Simulation summary

When pseudomorphic Ru on Ni(110) (1 monolayer) is calculated with r²SCAN+rVV10, the electronic work function (EWF) is 4.67 eV, the nearest-neighbor distance from the first layer to substrate Ni is 2.47 Å, the Bader partial charge per atom in the first layer is -0.04 e, the size of the outermost atomic layer's Hirshfeld spin moment, per atom is 1.08 μB and the εd − EF (top layer) is -1.64 eV.
We ran r2SCAN on a free-standing (0001) nanofilm (thickness 0.9 nm) of Pd2Si in P-62m (5-atomic-layer slab, Pd/Si termination on both sides, each cut 1.75 Å above the adjacent Pd/Si layer) (remark: this method missed its lab check on elements' work functions) and found that its workfunction ϕ is 4.40 eV.
When an adlayer of CHC on the Si-terminated (111) surface of NiSi2 (supercell area of 1.15 nm²) is calculated with rev-vdW-DF2 (remark: the surface itself rearranges), the eΦ at an adsorbate coverage of 6.1 per nm² is 4.13 eV, the mean Bader charge per adsorbate at 6.1 per nm² is -2.01 e, the eΦ at an adsorbate coverage of 7.8 per nm² is 3.95 eV, the mean Bader charge per adsorbate at 7.8 per nm² is -2.07 e, the eΦ at an adsorbate coverage of 8.7 per nm² is 3.82 eV and the mean Bader charge per adsorbate at 8.7 per nm² is -2.11 e.
We ran rev-vdW-DF2 on an adlayer of atomic C on Si-terminated HfSi(210) (axes b < c < a) (1.07 nm² cell) (remark: the surface itself rearranges) and found that its eΦ at an adsorbate coverage of 0.9 per nm² is 4.35 eV, its mean Bader charge per adsorbate at 0.9 per nm² is -2.12 e, its eΦ at an adsorbate coverage of 3.7 per nm² is 4.43 eV, its mean Bader charge per adsorbate at 3.7 per nm² is -2.25 e, its eΦ at an adsorbate coverage of 5.6 per nm² is 4.58 eV and its mean Bader charge per adsorbate at 5.6 per nm² is -2.18 e.
When a free-standing (110) nanofilm (thickness 1.82 nm) of AlNi in Pm-3m (9-layer slab) is calculated with RPBE on rescaled r²SCAN geometries (remark: this method missed its lab check on elements' work functions), the workfunction ϕ is 4.64 eV.
When a free-standing (110) nanofilm (thickness 1.88 nm) of Al3Sc in Pm-3m (13-atomic-layer slab with two Al-terminated surfaces) is calculated with PBEsol on rescaled r²SCAN geometries (remark: this method missed its lab check on elements' work functions), the workfunction ϕ is 4.09 eV.
When C2H4 adsorbed on Rh(111) (supercell area of 1.01 nm²) is calculated with rev-vdW-DF2 (remark: a forced packing, past saturation), the eΦ at an adsorbate coverage of 7.0 per nm² is 4.40 eV, the mean Bader charge per adsorbate at 7.0 per nm² is -0.19 e, the eΦ at an adsorbate coverage of 7.9 per nm² is 4.40 eV and the mean Bader charge per adsorbate at 7.9 per nm² is -0.18 e.
When a free-standing (110) nanofilm (thickness 0.41 nm) of RuSi in Pm-3m (2-layer slab) is calculated with RPBE on rescaled r²SCAN geometries (remark: this method missed its lab check on elements' work functions), the workfunction ϕ is 4.61 eV.
We ran RPBE on rescaled PBEsol geometries on a free-standing [100] NW (diameter 0.48 nm) of Co in Fm-3m (6 atoms/cell) (remark: this method missed its lab check on elements' work functions) and found that its workfunction ϕ is 3.79 eV.
We ran rev-vdW-DF2//r²SCAN+rVV10 on TiN(100) slab, initially bare, with Br surface coverage of 1.4 atoms per square nanometre (0.71 nm² supercell) and found that its electronic work function is 4.62 eV and its ΔΦ relative to the unmodified surface is 1.43 eV.
When the Si-terminated (210) surface of TiSi (indexed with b < c < a) with a layer of adsorbed O atoms (supercell area of 0.97 nm²) is calculated with rev-vdW-DF2 (remark: the surface itself rearranges; may be far too high, as forms that rebuild the surface were set aside; the thin slab's top layer has slid), the eΦ at an adsorbate coverage of 21.5 per nm² is 5.17 eV and the mean Bader charge per adsorbate at 21.5 per nm² is -1.41 e.
We ran rev-vdW-DF2 on an adlayer of CH3 on the Al-terminated (110) surface of Al3Ta (supercell area of 1.4 nm²) (remark: the surface itself rearranges; at best metastable in rev-vdW-DF2) and found that its eΦ at an adsorbate coverage of 10.0 per nm² is 4.67 eV.